DFT results

CrFeIr<sub>2</sub> in Pmmm by DFT-LDA -> volume per atom 12 A^3/atom
FeNiCu<sub>2</sub> in P4mm by PET-OMat-S (machine-learned potential) -> volume per atom 12 A^3/atom
MgCuZn<sub>2</sub>O<sub>4</sub> in I-42m, at 4 GPa by r2SCAN meta-GGA -> electronic DOS in a window of about ±0.2 eV centered on the Fermi energy 0.588 states/eV per atom, spin polarization ratio near the Fermi energy -99.90 %, largest local magnetic moment (spin contribution) 0.602 μ_B
La<sub>4</sub>O<sub>3</sub> in I4/mmm, biaxially strained by -0.5% in the (001) plane by SevenNet-0 (machine-learned potential) -> elastic strain energy 0.550 meV/atom, average in-plane stress (tensile positive) -0.903 GPa
Ti<sub>4</sub>Ru<sub>2</sub>NiAl<sub>9</sub> in P4mm, +1% [001] uniaxial strain by r2SCAN meta-GGA -> electronic DOS in a window of about ±0.4 eV centered on the Fermi energy 0.641 states/eV per atom, elastic strain energy 0.382 meV/atom, tension-positive uniaxial stress 1.117 GPa
CuTaVO6 in P-1, P-1 order with 67% unlike pairs by PET-OMat-S (machine-learned potential) (remark: not the ground state) -> incompressibility 93 GPa
LiKSO4 in I-4 by MACE-MPA-0 (machine-learned potential) -> ΔE<sub>f</sub> -2.0 eV atom⁻¹
Rh3ReAs4 in Pm, +1% biaxial strain in the (001) plane by MS-B86bl -> electronic DOS in a window of about ±0.2 eV centered on the Fermi energy 0.549 states/eV per atom
Co<sub>2</sub>NiSn in P4/mmm by HSE06 hybrid DFT (remark: doubtful: it relaxed to a cell whose proportions differ from the given one's by over 8%) -> total magnetic moment per atom 0.9 μ_B/atom
PbSn2HgS4 in P2/m by PET-OMAD-S (machine-learned potential) -> volume per atom 23 A^3/atom
NbW<sub>4</sub>CrN<sub>6</sub> in P-6m2, spin-unpolarized by SCAN (remark: doubtful: it includes the strain energy of another functional's geometry) -> energy relative to the FM-initialized state -252.8 meV per Cr atom
GeTeF<sub>6</sub> in R-3 by GGA-PBEsol -> average electron effective mass 0.32 m0